Calculated properties

cyclo[CCCH2CHCHCCHCH]* + O* → cyclo[CCCHCHCCHCHCH]* + OH* on Rh(111) by harmonic transition-state theory on RPBE//rev-vdW-DF2 => log10 of the forward rate constant in s⁻¹ (200 °C, per site at unit coverages) 1.8, log10 of the forward rate constant in s⁻¹ (300 °C, per site at unit coverages) 3.9, log10 of the forward rate constant in s⁻¹ (400 °C, per site at unit coverages) 5.3, log10 of the backward rate constant in s⁻¹ (300 °C, per site at unit coverages) 3.3